Relaxed structures from a DFT study of Al on Ge's site next to Al on Ge's site in GeO2 (P42/mnm)

They can include metastable forms and reference structures, such as a clean host or a free molecule. Learned potentials proposed many of the starting structures, and made any amorphous part.

A periodic cell (Al2Ge46O96, net moment 2 μB), relaxed in HSE06:
144
Lattice="0 8.8155 8.5845 8.8155 0 -8.5845 0 8.8155 -8.5845" pbc="T T T"
O 7.487 7.47 -14.318
Ge 8.754 8.877 -14.261
O 7.96 5.263 -12.877
O 5.264 7.958 -12.873
O 7.939 9.692 -12.84
O 7.464 7.463 -11.445
Ge 4.414 8.819 -11.439
O 5.749 10.175 -11.435
O 7.456 11.882 -11.435
Ge 8.812 13.218 -11.439
O 7.965 5.259 -10.016
Ge 6.616 6.607 -10.014
O 5.265 7.957 -10.017
O 3.553 9.672 -10.016
O 7.96 9.671 -10.011
Ge 6.607 11.025 -10.003
O 5.254 12.378 -10.016
O 7.959 14.078 -10.016
Al 8.708 0.107 -8.575
O 7.471 3.05 -8.584
Ge 4.441 4.374 -8.563
Ge 8.813 4.403 -8.583
O 5.77 5.747 -8.584
O 3.047 7.469 -8.592
O 7.467 7.463 -8.584
Ge 4.389 8.796 -8.585
Ge 8.812 8.819 -8.585
O 1.345 10.13 -8.584
O 5.751 10.166 -8.583
O 7.465 11.88 -8.583
O 7.501 16.286 -8.584
O 3.59 5.225 -7.16
O 7.966 5.26 -7.15
Al 2.286 6.53 -7.151
Ge 6.611 6.611 -7.153
O 0.857 7.959 -7.152
O 5.261 7.956 -7.156
O 3.548 9.667 -7.157
O 7.962 9.669 -7.158
Ge 2.201 11.011 -7.165
Ge 6.607 11.024 -7.155
O 5.252 12.38 -7.155
O 7.964 14.083 -7.157
Ge 6.62 15.43 -7.165
O 7.941 0.874 -7.113
Ge 6.618 2.197 -7.141
O 5.287 3.529 -7.14
O 5.748 1.354 -5.703
O 3.062 3.048 -5.718
O 7.462 3.067 -5.703
Ge 4.407 4.408 -5.724
O 1.344 5.763 -5.73
O 5.768 5.754 -5.718
O 3.053 7.472 -5.73
O 7.469 7.464 -5.722
Ge 4.385 8.791 -5.724
O 1.346 10.144 -5.734
O 5.744 10.17 -5.732
O 3.046 11.869 -5.727
O 7.461 11.887 -5.732
Ge 4.396 13.235 -5.728
O 5.762 14.585 -5.727
Ge 2.206 2.201 -4.291
Ge 6.591 2.224 -4.278
O 5.254 3.561 -4.283
O 3.553 5.262 -4.294
O 7.972 5.269 -4.283
Ge 2.192 6.623 -4.325
Ge 6.615 6.609 -4.291
O 0.832 7.983 -4.293
O 5.275 7.965 -4.287
O 3.553 9.671 -4.293
O 7.941 9.69 -4.331
Ge 2.211 11.015 -4.291
Ge 6.593 11.038 -4.312
O 0.857 12.367 -4.288
O 5.254 12.377 -4.306
O 3.55 14.081 -4.285
Ge 6.616 15.42 -4.291
O 3.046 3.049 -2.856
Ge 0.002 4.409 -2.865
Ge 4.398 4.418 -2.861
O 1.347 5.764 -2.869
O 5.767 5.77 -2.856
O 3.052 7.468 -2.869
Ge 4.406 8.814 -2.864
Ge 8.745 8.886 -2.908
O 1.352 10.168 -2.861
O 5.748 10.175 -2.877
O 3.064 11.871 -2.861
O 7.456 11.883 -2.877
Ge 4.423 13.208 -2.868
O 5.76 14.567 -2.861
O 7.494 7.471 -2.846
Ge 0.001 8.815 -2.847
O 1.35 14.586 -2.838
O 3.045 16.281 -2.838
O 7.944 9.687 -1.464
Ge 2.199 2.199 -1.417
O 0.85 3.545 -1.43
O 3.551 5.265 -1.432
Ge 2.202 6.613 -1.44
Ge 6.616 6.617 -1.417
O 0.853 7.963 -1.426
O 5.27 7.966 -1.43
O 3.556 9.666 -1.431
Ge 2.208 11.015 -1.429
Ge 6.616 11.015 -1.442
O 0.858 12.367 -1.432
O 5.274 12.358 -1.432
O 3.589 14.042 -1.423
Ge 2.293 15.338 -1.397
O 0.852 16.779 -1.421
O 3.051 3.062 0.001
Ge 4.405 4.411 -0.001
O 1.351 5.756 -0.002
O 5.754 5.764 0.001
O 3.06 7.465 -0.002
Ge 4.412 8.819 0.001
O 1.353 10.164 0.001
O 5.765 10.16 0
O 3.069 11.861 0
Ge 0.02 13.243 -0.001
O 1.347 14.584 -0.008
O 0.851 3.546 1.433
O 3.548 5.268 1.43
Ge 2.202 6.614 1.43
O 0.855 7.96 1.426
O 5.269 7.964 1.433
O 3.555 9.665 1.434
Ge 2.205 11.02 1.432
O 0.86 12.37 1.428
Ge 0.002 8.813 2.845
Ge 0 4.407 2.866
O 1.348 5.763 2.869
O 3.052 7.468 2.869
Ge 4.409 8.816 2.866
O 1.351 10.162 2.863
Ge 0.025 13.246 2.86
Ge 2.192 6.624 4.304
O 0.837 7.979 4.299
O 3.547 9.659 4.301
O 0.851 12.356 4.297
O 1.345 10.137 5.738

A periodic cell (Al2Ge46O96, charge -1, net moment 1 μB), relaxed in HSE06:
144
Lattice="0 8.8155 8.5845 8.8155 0 -8.5845 0 8.8155 -8.5845" pbc="T T T"
O 7.486 7.468 -14.321
Ge 8.754 8.877 -14.285
O 7.958 5.265 -12.877
O 5.272 7.962 -12.879
O 7.942 9.689 -12.85
O 7.466 7.466 -11.447
Ge 4.406 8.81 -11.444
O 5.752 10.171 -11.439
O 7.46 11.879 -11.439
O 7.965 5.265 -10.017
Ge 6.611 6.612 -10.015
O 5.271 7.963 -10.018
O 3.559 9.672 -10.018
O 7.963 9.668 -10.012
Ge 6.608 11.024 -10.004
O 5.257 12.374 -10.017
O 7.959 14.072 -10.018
O 7.469 3.057 -8.588
Ge 4.417 4.399 -8.584
Ge 8.812 4.403 -8.586
O 5.77 5.755 -8.585
O 3.055 7.471 -8.577
O 7.47 7.465 -8.583
Ge 4.381 8.789 -8.585
Ge 8.814 8.817 -8.579
O 1.356 10.156 -8.571
O 5.754 10.163 -8.582
O 7.468 11.877 -8.582
O 7.475 16.275 -8.571
Ge 6.628 2.187 -7.153
O 5.285 3.531 -7.154
O 3.589 5.226 -7.156
O 7.964 5.263 -7.153
Al 2.288 6.528 -7.156
Ge 6.611 6.613 -7.152
O 0.87 7.946 -7.155
O 5.266 7.959 -7.154
O 3.559 9.676 -7.153
Ge 2.202 11.017 -7.171
Ge 6.611 11.02 -7.153
O 5.257 12.374 -7.151
O 7.955 14.072 -7.153
Ge 6.614 15.429 -7.171
O 7.956 0.859 -7.146
O 7.964 9.667 -7.15
O 5.755 1.35 -5.712
O 3.062 3.048 -5.72
O 7.466 3.06 -5.712
Ge 4.415 4.401 -5.735
Ge 8.815 4.408 -5.722
O 1.343 5.762 -5.731
O 5.767 5.754 -5.72
O 3.054 7.472 -5.731
O 7.467 7.463 -5.72
Ge 4.385 8.792 -5.724
O 1.348 10.145 -5.737
O 5.754 10.163 -5.725
O 3.047 11.869 -5.728
O 7.468 11.877 -5.725
Ge 4.406 13.225 -5.721
O 5.762 14.584 -5.728
O 3.556 0.85 -4.29
Ge 2.205 2.206 -4.287
Ge 6.595 2.221 -4.283
O 0.853 3.553 -4.291
O 5.258 3.557 -4.291
O 3.555 5.26 -4.301
O 7.965 5.26 -4.29
Ge 2.194 6.622 -4.329
Ge 6.609 6.611 -4.287
O 0.832 7.983 -4.301
O 5.263 7.963 -4.291
O 3.55 9.673 -4.292
O 7.963 9.668 -4.292
Ge 2.209 11.014 -4.294
Ge 6.611 11.02 -4.302
O 0.854 12.359 -4.295
O 5.255 12.376 -4.294
O 3.553 14.078 -4.293
Ge 2.201 15.43 -4.282
Ge 6.617 15.422 -4.294
O 3.057 3.058 -2.856
Ge 0.001 4.409 -2.864
Ge 4.399 4.417 -2.864
O 1.346 5.766 -2.871
O 5.757 5.759 -2.856
O 3.049 7.469 -2.871
O 7.461 7.461 -2.863
Ge 0.002 8.813 -2.853
Ge 4.407 8.815 -2.864
O 1.35 10.165 -2.862
O 5.743 10.175 -2.874
O 3.056 11.871 -2.863
O 7.457 11.888 -2.874
Ge 0.006 13.225 -2.859
Ge 4.402 13.229 -2.852
O 1.354 14.567 -2.86
O 5.76 14.575 -2.863
O 3.064 16.276 -2.86
O 7.943 9.688 -1.46
Ge 2.198 2.188 -1.42
O 0.854 3.554 -1.431
O 3.549 5.267 -1.433
Ge 2.204 6.612 -1.441
Ge 6.627 6.617 -1.42
O 0.854 7.962 -1.427
O 5.262 7.962 -1.431
O 3.551 9.666 -1.432
Ge 2.203 11.02 -1.43
Ge 6.628 11.003 -1.443
O 0.852 12.361 -1.433
O 5.267 12.364 -1.433
O 3.555 14.076 -1.424
Ge 2.167 15.464 -1.401
O 0.843 16.788 -1.439
O 3.06 3.068 -0.003
Ge 4.406 4.409 -0.002
O 1.35 5.759 -0.002
O 5.747 5.755 -0.003
O 3.057 7.466 -0.002
Ge 4.412 8.819 -0.001
Al 8.769 8.862 -0.048
O 1.35 10.161 0.001
O 5.759 10.162 -0.004
O 3.06 11.861 -0.001
Ge 0.027 13.251 0
O 1.344 14.576 0.008
O 0.853 3.555 1.432
O 3.552 5.263 1.433
Ge 2.203 6.613 1.431
O 0.854 7.961 1.434
O 5.26 7.963 1.432
O 3.553 9.667 1.431
Ge 2.202 11.02 1.433
O 0.857 12.365 1.431
O 1.351 5.758 2.864
O 3.058 7.464 2.864
Ge -0.001 8.816 2.87
Ge 4.408 8.816 2.863
O 1.353 10.164 2.864
Ge 0.023 13.247 2.86
O 0.853 7.962 4.293
Ge 0 8.815 5.742
O 1.354 10.17 5.721

A periodic cell (Al2Ge46O96, charge -2), relaxed in HSE06:
144
Lattice="0 8.8155 8.5845 8.8155 0 -8.5845 0 8.8155 -8.5845" pbc="T T T"
O 7.45 7.459 -14.306
O 7.963 9.668 -12.889
Ge 6.616 11.015 -12.876
O 7.464 7.464 -11.45
Ge 4.405 8.81 -11.444
O 5.761 10.164 -11.446
O 7.467 11.87 -11.446
O 7.964 5.269 -10.016
Ge 6.612 6.615 -10.017
O 5.276 7.966 -10.02
O 3.567 9.678 -10.021
O 7.964 9.667 -10.021
Ge 6.612 11.019 -10.007
O 5.262 12.369 -10.02
O 7.953 14.064 -10.021
O 7.464 3.067 -8.588
Ge 4.4 4.415 -8.57
Ge 8.81 4.403 -8.584
O 5.77 5.762 -8.585
O 3.068 7.468 -8.589
O 7.472 7.467 -8.585
Al 0.008 8.807 -8.566
Ge 4.375 8.782 -8.586
O 5.758 10.16 -8.584
O 7.471 11.873 -8.584
Ge 6.637 2.179 -7.151
O 5.279 3.536 -7.153
O 3.566 5.25 -7.154
O 7.964 5.269 -7.153
Al 2.172 6.643 -7.151
Ge 6.608 6.617 -7.151
O 5.273 7.964 -7.153
O 3.566 9.675 -7.152
O 7.966 9.665 -7.151
Ge 2.2 11.005 -7.168
Ge 6.612 11.02 -7.153
O 5.26 12.371 -7.151
O 7.956 14.065 -7.152
Ge 6.626 15.431 -7.168
O 7.943 0.873 -7.147
O 0.846 7.97 -7.144
Ge 0.011 8.804 -5.777
O 5.745 1.353 -5.713
O 3.055 3.047 -5.718
O 7.463 3.07 -5.713
Ge 4.401 4.415 -5.744
Ge 8.813 4.407 -5.722
O 1.35 5.744 -5.712
O 5.769 5.76 -5.718
O 3.072 7.466 -5.712
O 7.47 7.465 -5.719
Ge 4.379 8.785 -5.721
O 1.356 10.181 -5.721
O 5.757 10.161 -5.723
O 3.058 11.879 -5.729
O 7.47 11.874 -5.723
Ge 4.407 13.224 -5.719
O 5.752 14.573 -5.729
Ge 2.202 2.205 -4.284
O 5.262 3.554 -4.297
O 3.559 5.256 -4.293
O 7.964 5.264 -4.29
Ge 2.2 6.615 -4.328
Ge 6.611 6.613 -4.284
O 0.848 7.967 -4.297
O 5.271 7.967 -4.285
O 3.558 9.678 -4.288
O 7.964 9.667 -4.283
Ge 2.207 11.021 -4.3
Ge 6.614 11.017 -4.298
O 0.856 12.372 -4.292
O 5.259 12.372 -4.289
O 3.555 14.077 -4.288
O 7.953 14.073 -4.288
Ge 2.201 15.43 -4.278
Ge 6.611 15.424 -4.3
O 5.259 16.775 -4.292
O 3.057 3.058 -2.855
Ge 0 4.41 -2.863
Ge 4.408 4.407 -2.87
O 1.35 5.76 -2.867
O 5.758 5.758 -2.855
O 3.055 7.466 -2.867
O 7.461 7.46 -2.859
Ge -0.001 8.816 -2.882
Ge 4.406 8.816 -2.863
O 1.351 10.167 -2.866
O 5.749 10.171 -2.867
O 3.055 11.872 -2.863
O 7.46 11.882 -2.867
Ge 0.005 13.226 -2.859
O 1.355 14.566 -2.86
O 5.76 14.575 -2.863
O 3.065 16.276 -2.86
Ge 4.408 13.223 -2.845
Ge 2.198 2.195 -1.415
O 0.854 3.564 -1.432
O 3.552 5.263 -1.436
Ge 2.204 6.612 -1.442
Ge 6.62 6.617 -1.415
O 0.852 7.963 -1.437
O 5.251 7.961 -1.432
O 3.547 9.667 -1.431
O 7.956 9.675 -1.431
Ge 2.201 11.019 -1.433
Ge 6.64 10.991 -1.433
O 0.85 12.355 -1.436
O 5.265 12.366 -1.424
O 3.555 14.076 -1.428
Ge 2.173 15.458 -1.396
O 0.853 16.777 -1.435
O 1.363 1.37 -0.001
O 3.07 3.075 0
Ge 4.408 4.408 -0.001
O 5.741 5.746 0
O 1.349 5.762 -0.002
O 3.054 7.467 -0.002
O 7.446 7.452 -0.001
Ge 0 8.815 -0.002
Ge 4.413 8.821 0
O 1.348 10.159 0
O 5.749 10.167 -0.003
O 3.053 11.861 -0.001
Ge 0.033 13.257 -0.001
O 1.348 14.563 -0.005
O 0.855 3.565 1.433
O 3.55 5.266 1.434
Ge 2.204 6.612 1.432
O 0.855 7.961 1.434
O 5.25 7.96 1.432
O 3.546 9.667 1.432
Ge 2.198 11.023 1.433
O 0.852 12.358 1.432
O 1.349 5.761 2.865
O 3.055 7.466 2.865
Ge 0 8.815 2.876
Ge 4.408 8.818 2.862
O 1.35 10.161 2.866
Ge 0.031 13.252 2.863
O 0.852 7.963 4.301
O 3.552 9.667 4.295
O 0.849 12.36 4.299
O 1.355 10.17 5.726
Ge 0 8.816 5.766

A periodic cell (Al2Ge46O96, net moment 2 μB), relaxed in DD-r2SCAN (24.9% exact exchange):
144
Lattice="0 8.7384 8.5328 8.7384 0 -8.5328 0 8.7384 -8.5328" pbc="T T T"
O 7.427 7.405 -14.233
Ge 8.677 8.8 -14.171
O 5.223 7.884 -12.796
O 7.868 9.608 -12.76
O 7.403 7.398 -11.377
Ge 4.376 8.738 -11.371
O 5.698 10.081 -11.367
O 7.396 11.779 -11.367
O 7.895 5.213 -9.956
Ge 6.56 6.547 -9.954
O 5.224 7.883 -9.957
O 3.52 9.587 -9.956
O 7.89 9.587 -9.951
O 5.212 12.264 -9.956
O 7.889 13.956 -9.956
Ge 6.55 10.926 -9.944
Al 8.625 0.113 -8.524
O 7.41 3.023 -8.533
Ge 4.406 4.332 -8.512
O 5.72 5.691 -8.534
O 3.026 7.403 -8.544
O 7.407 7.398 -8.533
Ge 4.354 8.718 -8.534
Ge 8.737 8.74 -8.534
O 1.333 10.036 -8.533
O 5.7 10.073 -8.532
O 7.404 11.777 -8.532
O 7.441 16.143 -8.533
O 7.869 0.869 -7.066
Ge 6.56 2.178 -7.097
O 5.245 3.493 -7.097
O 3.561 5.177 -7.118
O 7.896 5.215 -7.108
Al 2.271 6.467 -7.109
Ge 6.555 6.551 -7.11
O 0.853 7.885 -7.109
O 5.221 7.882 -7.114
O 3.516 9.582 -7.115
O 7.891 9.585 -7.116
Ge 2.184 10.913 -7.123
Ge 6.55 10.926 -7.113
O 5.21 12.266 -7.112
O 7.894 13.96 -7.115
Ge 6.563 15.293 -7.123
O 5.697 1.337 -5.668
O 3.04 3.021 -5.684
O 7.401 3.041 -5.668
Ge 4.37 4.368 -5.689
O 1.331 5.706 -5.695
O 5.717 5.698 -5.684
O 3.032 7.407 -5.695
O 7.409 7.399 -5.688
Ge 4.351 8.713 -5.69
O 1.333 10.049 -5.7
O 5.693 10.076 -5.699
O 3.024 11.766 -5.693
O 7.4 11.784 -5.699
Ge 4.359 13.118 -5.695
O 5.71 14.452 -5.693
Ge 2.189 2.179 -4.265
Ge 6.534 2.204 -4.252
O 5.212 3.526 -4.258
O 3.521 5.217 -4.268
O 7.902 5.223 -4.258
Ge 6.559 6.549 -4.265
Ge 2.175 6.563 -4.301
O 0.829 7.909 -4.267
O 5.235 7.891 -4.262
O 3.521 9.587 -4.268
O 7.869 9.608 -4.309
Ge 2.193 10.916 -4.267
Ge 6.536 10.941 -4.287
O 0.854 12.254 -4.263
O 5.212 12.265 -4.282
O 3.518 13.958 -4.26
O 7.889 13.955 -4.268
Ge 6.56 15.283 -4.267
O 1.335 5.709 -2.853
O 3.03 7.403 -2.853
Ge 8.666 8.811 -2.898
O 5.696 10.081 -2.861
O 7.395 11.78 -2.861
Ge 4.387 13.09 -2.853
O 3.024 3.023 -2.84
Ge 0.004 4.369 -2.848
Ge 4.361 4.377 -2.844
O 5.715 5.714 -2.84
O 7.435 7.406 -2.83
Ge 0.003 8.735 -2.829
Ge 4.369 8.734 -2.848
O 1.34 10.073 -2.844
O 3.042 11.767 -2.845
Ge 0 13.101 -2.838
O 5.709 14.434 -2.845
O 1.338 14.453 -2.821
O 3.023 16.138 -2.821
O 7.872 9.604 -1.46
Ge 2.181 2.178 -1.409
O 0.846 3.509 -1.423
O 3.519 5.219 -1.424
Ge 2.185 6.553 -1.432
Ge 6.56 6.557 -1.409
O 0.85 7.888 -1.418
O 5.229 7.892 -1.423
O 3.525 9.582 -1.423
Ge 2.191 10.916 -1.421
Ge 6.558 10.919 -1.435
O 5.233 12.244 -1.424
O 0.855 12.253 -1.425
O 3.561 13.916 -1.416
Ge 2.28 15.197 -1.389
O 0.85 16.627 -1.415
O 3.029 3.036 0
Ge -0.001 4.363 0
Ge 4.368 4.37 -0.002
O 1.338 5.701 -0.002
O 5.702 5.709 0
O 3.038 7.4 -0.002
Ge 4.375 8.739 0
O 1.34 10.07 0
O 5.715 10.067 0
O 3.047 11.757 -0.001
Ge 0.02 13.123 -0.001
O 1.335 14.45 -0.011
O 0.848 3.51 1.424
O 3.516 5.222 1.421
Ge 2.185 6.553 1.42
O 0.852 7.886 1.416
O 5.228 7.89 1.424
O 3.524 9.581 1.425
Ge 2.188 10.921 1.423
O 0.856 12.256 1.419
Ge 0.002 4.367 2.848
Ge 0.005 8.733 2.825
Ge 4.371 8.736 2.848
O 1.339 10.068 2.844
Ge 0.025 13.126 2.842
O 1.335 5.708 2.851
O 3.03 7.403 2.851
Ge 2.174 6.564 4.278
O 0.833 7.905 4.272
O 3.515 9.574 4.275
O 0.847 12.242 4.271
O 1.332 10.042 5.703

A periodic cell (Al2Ge46O96, charge -1, net moment 1 μB), relaxed in DD-r2SCAN (24.9% exact exchange):
144
Lattice="0 8.7384 8.5328 8.7384 0 -8.5328 0 8.7384 -8.5328" pbc="T T T"
O 7.425 7.404 -14.236
Ge 8.674 8.803 -14.193
O 7.887 5.22 -12.8
O 5.23 7.889 -12.802
O 7.869 9.608 -12.77
O 7.405 7.402 -11.378
Ge 4.369 8.732 -11.375
O 5.7 10.079 -11.371
O 7.398 11.777 -11.371
O 7.894 5.221 -9.957
Ge 6.554 6.553 -9.955
O 5.229 7.891 -9.958
O 3.527 9.589 -9.959
O 7.891 9.586 -9.952
O 5.214 12.263 -9.957
O 7.888 13.95 -9.959
Ge 6.55 10.926 -9.945
O 7.407 3.032 -8.537
Ge 4.38 4.359 -8.533
Ge 8.736 4.364 -8.535
O 5.718 5.701 -8.534
O 3.034 7.407 -8.527
O 7.408 7.401 -8.532
Ge 4.345 8.713 -8.534
O 1.344 10.063 -8.52
O 5.702 10.071 -8.531
O 7.406 11.774 -8.531
O 7.413 16.133 -8.52
O 7.884 0.854 -7.101
Ge 6.57 2.169 -7.11
O 5.242 3.496 -7.111
O 3.56 5.178 -7.113
O 7.893 5.218 -7.111
Al 2.273 6.465 -7.114
Ge 6.554 6.554 -7.109
O 0.865 7.874 -7.11
O 5.225 7.886 -7.111
O 3.526 9.593 -7.11
O 7.892 9.585 -7.107
Ge 2.183 10.921 -7.128
Ge 6.554 10.923 -7.111
O 5.215 12.262 -7.109
O 7.884 13.951 -7.11
Ge 6.556 15.293 -7.128
O 5.703 1.335 -5.678
O 3.039 3.022 -5.686
O 7.404 3.035 -5.678
Ge 4.377 4.361 -5.699
O 1.329 5.707 -5.696
O 5.716 5.699 -5.686
O 3.031 7.409 -5.696
O 7.406 7.399 -5.686
Ge 4.349 8.716 -5.69
O 1.334 10.052 -5.703
O 5.701 10.071 -5.691
O 3.024 11.767 -5.694
O 7.406 11.775 -5.691
Ge 4.369 13.108 -5.687
O 5.709 14.453 -5.694
O 3.523 0.844 -4.265
Ge 2.186 2.186 -4.261
Ge 6.536 2.202 -4.257
O 5.215 3.523 -4.265
O 3.522 5.216 -4.275
O 7.894 5.215 -4.265
Ge 2.175 6.563 -4.305
Ge 6.552 6.552 -4.261
O 0.827 7.911 -4.275
O 5.221 7.89 -4.265
O 3.518 9.59 -4.267
O 7.891 9.585 -4.267
Ge 2.19 10.917 -4.269
Ge 6.554 10.922 -4.276
O 0.849 12.247 -4.27
O 5.213 12.264 -4.269
O 3.52 13.956 -4.269
Ge 2.183 15.294 -4.256
Ge 6.56 15.286 -4.269
O 1.333 5.713 -2.855
O 3.026 7.406 -2.855
O 5.69 10.083 -2.858
O 7.394 11.787 -2.858
O 3.033 3.033 -2.84
Ge 0.002 4.369 -2.848
Ge 4.36 4.378 -2.847
O 5.705 5.705 -2.84
O 7.399 7.398 -2.847
Ge 0.003 8.735 -2.834
Ge 4.369 8.736 -2.848
O 1.336 10.072 -2.846
O 3.032 11.769 -2.846
Ge 0.007 13.108 -2.842
Ge 4.363 13.113 -2.836
O 1.342 14.436 -2.843
O 5.708 14.444 -2.846
O 3.041 16.135 -2.844
O 7.869 9.607 -1.457
Ge 2.179 2.167 -1.412
O 0.849 3.519 -1.423
O 3.516 5.222 -1.425
Ge 2.185 6.553 -1.433
Ge 6.571 6.559 -1.412
O 0.85 7.889 -1.418
O 5.219 7.889 -1.423
O 3.518 9.583 -1.425
Ge 2.185 10.922 -1.422
Ge 6.567 10.91 -1.435
O 0.848 12.248 -1.425
O 5.224 12.253 -1.425
O 3.522 13.955 -1.417
Ge 2.151 15.325 -1.392
O 0.84 16.637 -1.433
Al 8.689 8.787 -0.054
O 3.037 3.043 -0.004
Ge 4.369 4.37 -0.002
O 1.336 5.704 -0.003
O 5.695 5.701 -0.004
O 3.034 7.402 -0.003
Ge -0.001 8.739 0.006
Ge 4.374 8.741 -0.002
O 1.337 10.068 0.001
O 5.706 10.07 -0.005
O 3.038 11.758 -0.001
Ge 0.025 13.131 -0.001
O 1.331 14.443 0.006
O 0.848 3.521 1.423
O 3.519 5.219 1.424
Ge 2.185 6.554 1.422
O 0.85 7.888 1.425
O 5.218 7.89 1.423
O 3.52 9.584 1.422
Ge 2.184 10.922 1.424
O 0.852 12.252 1.422
Ge 0 4.369 2.845
O 1.338 5.703 2.846
O 3.035 7.401 2.846
Ge 4.37 8.738 2.845
O 1.339 10.071 2.846
Ge 0.023 13.128 2.842
Ge 0 8.738 2.852
O 0.849 7.889 4.266
O 0.849 12.255 4.267
Ge 0.002 8.736 5.706
O 1.341 10.077 5.686

A periodic cell (Al2Ge46O96, charge -2), relaxed in DD-r2SCAN (24.9% exact exchange):
144
Lattice="0 8.7384 8.5328 8.7384 0 -8.5328 0 8.7384 -8.5328" pbc="T T T"
O 7.387 7.397 -14.219
O 7.89 9.586 -12.811
Ge 6.557 10.919 -12.799
O 7.402 7.402 -11.381
Ge 4.366 8.734 -11.374
Ge 8.737 8.739 -11.397
O 5.707 10.073 -11.377
O 7.404 11.769 -11.377
O 7.891 5.225 -9.955
Ge 6.554 6.557 -9.956
O 5.233 7.895 -9.96
O 3.534 9.597 -9.961
O 7.892 9.585 -9.96
O 5.218 12.258 -9.959
O 7.88 13.943 -9.961
Ge 6.554 10.923 -9.948
O 7.401 3.044 -8.535
Ge 4.361 4.377 -8.518
Ge 8.734 4.365 -8.532
O 5.716 5.709 -8.534
O 3.046 7.405 -8.54
O 7.409 7.404 -8.532
Al 0.009 8.729 -8.514
Ge 4.339 8.709 -8.533
O 5.705 10.069 -8.532
O 7.408 11.772 -8.532
O 7.87 0.868 -7.101
Ge 6.576 2.162 -7.108
O 5.235 3.504 -7.11
O 3.532 5.206 -7.11
O 7.892 5.226 -7.109
Al 2.156 6.582 -7.108
Ge 6.55 6.559 -7.108
O 0.841 7.897 -7.099
O 5.23 7.893 -7.109
O 3.532 9.594 -7.108
O 7.893 9.584 -7.107
Ge 2.18 10.909 -7.124
Ge 6.553 10.923 -7.11
O 5.217 12.259 -7.108
O 7.882 13.944 -7.108
Ge 6.568 15.297 -7.124
O 5.691 1.339 -5.679
O 3.031 3.023 -5.683
O 7.399 3.047 -5.679
Ge 4.361 4.377 -5.708
Ge 8.736 4.369 -5.687
O 1.335 5.689 -5.674
O 5.715 5.707 -5.683
O 3.049 7.403 -5.674
O 7.407 7.402 -5.684
Ge 0.011 8.727 -5.742
Ge 4.343 8.711 -5.686
O 1.341 10.09 -5.686
O 5.704 10.07 -5.687
O 3.034 11.778 -5.694
O 7.407 11.773 -5.687
Ge 4.368 13.108 -5.685
O 5.699 14.443 -5.694
Ge 2.183 2.185 -4.258
O 5.218 3.52 -4.271
O 3.525 5.213 -4.266
O 7.892 5.221 -4.264
Ge 2.181 6.557 -4.302
Ge 6.553 6.556 -4.258
O 0.843 7.895 -4.271
O 5.228 7.895 -4.259
O 3.525 9.597 -4.261
O 7.892 9.585 -4.257
Ge 2.187 10.924 -4.273
Ge 6.556 10.921 -4.271
O 0.85 12.261 -4.266
O 5.216 12.261 -4.263
O 3.521 13.956 -4.262
O 7.88 13.952 -4.261
Ge 2.182 15.295 -4.252
Ge 6.552 15.289 -4.273
O 5.215 16.626 -4.266
Ge 4.369 4.369 -2.852
O 3.033 3.034 -2.838
Ge 0 4.372 -2.845
O 1.335 5.708 -2.849
O 5.704 5.706 -2.838
O 3.031 7.403 -2.849
O 7.398 7.398 -2.841
Ge 4.367 8.738 -2.845
O 1.336 10.075 -2.848
O 5.695 10.08 -2.849
O 3.031 11.771 -2.845
O 7.396 11.782 -2.849
Ge 0.005 13.111 -2.842
Ge 4.369 13.107 -2.829
O 1.341 14.435 -2.843
O 5.706 14.445 -2.845
O 3.042 16.136 -2.843
Ge 2.178 2.176 -1.406
O 0.849 3.531 -1.423
O 3.518 5.22 -1.427
Ge 2.184 6.554 -1.434
Ge 6.562 6.56 -1.406
O 0.847 7.891 -1.428
O 5.207 7.889 -1.423
O 3.513 9.585 -1.423
O 7.883 9.594 -1.424
Ge 2.181 10.923 -1.424
Ge 6.579 10.898 -1.424
O 0.844 12.244 -1.427
O 5.221 12.255 -1.415
O 3.522 13.955 -1.42
Ge 2.157 15.32 -1.387
O 0.85 16.627 -1.429
O 1.349 1.356 -0.001
O 3.045 3.05 0.001
Ge 4.369 4.37 -0.001
O 1.334 5.709 -0.002
O 5.688 5.693 0.001
O 3.029 7.404 -0.002
O 7.382 7.389 -0.001
Ge 0 8.738 -0.002
Ge 4.373 8.743 0
O 1.334 10.068 0
O 5.694 10.076 -0.002
O 3.03 11.76 -0.001
Ge 0.029 13.138 -0.001
O 1.333 14.43 -0.007
O 0.85 3.532 1.424
O 3.516 5.222 1.425
Ge 2.184 6.554 1.423
O 0.849 7.889 1.425
O 5.206 7.888 1.424
O 3.512 9.585 1.423
Ge 2.18 10.927 1.425
O 0.845 12.246 1.423
O 1.335 5.708 2.848
O 3.03 7.404 2.848
Ge 4.369 8.741 2.846
O 1.336 10.07 2.849
Ge 0.027 13.133 2.846
Ge 0 8.738 2.859
O 0.847 7.891 4.275
O 3.517 9.585 4.269
O 0.843 12.248 4.274
Ge -0.001 8.739 5.732
O 1.341 10.079 5.691
